First-principles data

Calculations on Sn2SeS in P-1 (2 + 2 superlattice) with r²SCAN+rVV10 yield a density of 5.640 g/cm³, a mean distance to the nearest neighbour of 2.678 Å, a lattice constant a of 4.362 Å, a lattice constant b of 6.071 Å, a lattice constant c of 8.172 Å and a mean distance from S to its 5 nearest neighbours of 2.914 Å.